When a (11-20) slab of InNiO3 [#161] (10.4 Å film) is calculated with PBEsol+DMFT, the highest long-lived on-site d-electron moment in the paramagnetic (PM) phase is 1.019 Bohr magnetons and the maximum short-time (τ = 0) d-shell moment is 1.482 Bohr magnetons.

We ran PBEsol+DMFT on P substituting for Se in MnHgC4N4Se4 [P1] (1 in 8) and found that its highest long-lived on-site d-electron moment in the paramagnetic (PM) phase is 4.705 Bohr magnetons and its maximum short-time (τ = 0) d-shell moment is 4.736 Bohr magnetons.

We ran PBEsol+DMFT on a Ni atom occupying a Cr lattice site (NiCr) (site 1 of 3) in TlCr5Se8 [#2] (1 in 10) and found that its highest long-lived on-site d-electron moment in the paramagnetic (PM) phase is 3.223 Bohr magnetons and its maximum short-time (τ = 0) d-shell moment is 3.438 Bohr magnetons.

We ran PBEsol+DMFT on a neutral O monovacancy (VO) (site 2 of 7) in CaCrP2O7 [#2] (44-atom cell) (remark: not the ground state) and found that its highest long-lived on-site d-electron moment in the paramagnetic (PM) phase is 3.917 Bohr magnetons and its maximum short-time (τ = 0) d-shell moment is 3.965 Bohr magnetons.